According to hybrid DFT (HSE06), a regular Si atom (as a self-trapping site) near the interface of SiO2 on Si(001) (4.0 Å into the amorphous SiO2 from interface 2, at a site bonded to 4 O) (remark: one site in one model; shallow levels aren't counted) has a defect charge stable across the Si bandgap of 0.00 e.
At the TASK level, interstitial O near the interface of HfO2/SiO2 on Si(001) (0.1 Å into the amorphous SiO2 from interface 2, the first interface of SiO2 with HfO2, bonded to 1 Hf + 1 O + 1 Si at charge 0, bonded to 1 Hf + 1 Si at charge -2) (remark: one site in one model; shallow levels aren't counted; the defect moves or rebonds away from this site; its depth differs with its charge) shows a defect charge stable across the Si bandgap of -2 e.
At the hybrid DFT (HSE06) level, interstitial O near the interfaces of the Hf0.5Zr0.5O2/SiO2/Si(001) structure (2.6 Å into the amorphous SiO2 from interface 4, the lower (001) face of Si against SiO2, bonded to 1 O + 1 Si at charge 0) (remark: one site in one model; shallow levels aren't counted) shows a defect charge stable across the Si bandgap of 0.00 e.